Computed values

According to PBEsol, SnGeSi(11-20) surface [P3m1] (slab thickness 6.2 Å, H-passivated) has an electron affinity (EA) of 3.40 eV.